Computed values

crystal & system & theory & weight of Si-centered 3p orbitals in the vertical-ionization hole orbital [%] & weight of Si-centered 3s orbitals in the vertical-ionization hole orbital [%] & weight of H-centered 1s orbitals in the vertical-ionization hole orbital [%] & weight of C-centered 2p orbitals in the vertical-ionization hole orbital [%] & r.m.s. radius of the orbital that loses an electron on vertical ionisation [Å] \\
\hline
gaseous SiHMe & name: hydrido(methyl)silicon & ωB97M-V//ωB97X-D3(BJ) & 53 & 24 & 11 & 8 & 1.6 \\